Simulation summary

gas-phase reaction Pt(CH2CHCH2)2 → Pt(CH2CHCH2) + CH2CHCH2 by optB88-vdW//PBE0-D3(BJ) (remark: not checked against measurements) → reaction enthalpy at 298 K 359.5 kJ/mol
elementary step *Al(acac)Cl → *AlCl + *acac over Al/Rh-terminated RhAl(110), acac: acetylacetonate by rev-vdW-DF2 (remark: this method missed its lab check; no saddle was found on the path) → energy of the proposed path's top above the adsorbed reactant 1.09 eV
amorphous InGaZnO4 (cooled at 3 K/ps), O atom (bonded to 2 Ga and 2 Zn; 3.07 Å from the defect) at interstitial H (charge -1; as a hydroxyl; nearest metals Zn at 2.5 Å, Zn at 2.6 Å, Ga at 2.7 Å, Zn at 2.8 Å and Ga at 3.2 Å) by r2SCAN meta-GGA (remark: such values missed their lab check; a learned potential made the glass; metals trap two of the electrons, and in HSE06 such forms are almost never as stable as charge +1; includes a lasting rearrangement of the glass) → quadrupole coupling C_Q of ¹⁷O 2.48 MHz, field-gradient asymmetry η 0.73
gas-phase reaction Ag(OEt) → AgH + MeCHO by ωB97M(2)//PBE0-D3(BJ) (remark: not checked against measurements) → reaction enthalpy at 298 K 25.6 kJ/mol
reaction CH* → C* + H* on Si-terminated C54-TiSi2(111) by RPBE//rev-vdW-DF2 (remark: not checked against measurements; the surface itself rearranges) → reaction energy (each species adsorbed separately) 0.24 eV
reaction Ni(dmap)* → Ni(CH3N(CH3)CHCH(CH3)O)* + H* on Si-terminated NiSi2(111), dmap: 1-dimethylamino-2-propoxide by RPBE//rev-vdW-DF2 (remark: the barrier may be too low, as DFT didn't follow the whole path) → activation barrier from the adsorbed reactant 1.77 eV
conversion of hexafluoroacetylacetonate and CH₃OH to hexafluoroacetylacetone (enol) and CH₃O on ruthenium (0001) (all species adsorbed), Hhfac: hexafluoroacetylacetone (enol), hfac: hexafluoroacetylacetonate by harmonic transition-state theory on r2SCAN+rVV10//rev-vdW-DF2 (remark: the same calculation in rev-vdW-DF2 missed its lab check on barriers; a lower minimum lies just before the saddle) → log10 of the forward rate constant in s⁻¹ (200 °C, per site at unit coverages) 11.7, log10 of the forward rate constant in s⁻¹ (300 °C, per site at unit coverages) 11.6, log10 of the forward rate constant in s⁻¹ (400 °C, per site at unit coverages) 11.6
amorphous In-Ga-Zn oxide (In:Ga:Zn = 1:3:6), O atom (bonded to 3 Zn; 2.68 Å from the defect) at an O vacancy (charge +2; the missing O was bonded to 1 Ga and 3 Zn; nearest metals Zn at 2.2 Å, Ga at 2.5 Å, Zn at 2.6 Å, Zn at 2.7 Å and Zn at 3.4 Å) by r2SCAN meta-GGA (remark: such values missed their lab check; a learned potential made the glass) → quadrupole coupling C_Q of ¹⁷O 4.30 MHz, field-gradient asymmetry η 0.53
the 180° domain wall on (100) in polar orthorhombic (Pca21) ZrO2, with the tetragonal pattern kept and the polar layers in register, strained across the polar axis by 0% along a and +3% along b by r2SCAN+rVV10 (remark: not checked against measurements) → calculated band gap (of a single domain, on the supercell's k-mesh) 4.3 eV, calculated band gap (with the walls, on the supercell's k-mesh) 4.3 eV, valence band edge relative to a single domain's 0.00 eV, conduction band edge relative to a single domain's -0.06 eV
t-HfO₂ (110) slab in vacuum (P42/nmc, 6 cation layers), 2 O replaced with 2 NH per face per 26 Å² surface unit cell, indices based on a 3.6 × 3.6 × 5.2 Å unit cell by one-shot HSE06 on r2SCAN+rVV10 orbitals and geometries (remark: not checked against measurements; it may have no barrier to the lower form; sensitive to the arrangement of H; only metastable; the k-mesh can miss a band edge) → ionisation energy (mean of both faces) 5.16 eV, electron affinity (mean of both faces) 1.43 eV, calculated band gap (counting any surface states) 3.7 eV
Σ13[001](510) symmetrical tilt grain boundary in FCC rhodium by DFT (PBEsol) (remark: the same calculation in r2SCAN missed its lab check) → grain boundary energy 1.761 J/m²
reaction ring-C6* → chain-C6* on Si-terminated tetragonal WSi2(112), chain-C6: a chain of bare carbon atoms, ring-C6: a ring of bare carbon atoms by harmonic transition-state theory on optB88-vdW//rev-vdW-DF2 (remark: the same calculation in rev-vdW-DF2 missed its lab check on barriers) → log10 of the backward rate constant in s⁻¹ (300 °C) -11.6